Calculated properties

MACE-MPA-0 (machine-learned potential) run on In4Sb3Bi (#215) finished: volume = 37 Å^3/atom
r²SCAN+SOC run on In4BiSb2Se (#121) finished: formation energy = -0.2 eV per atom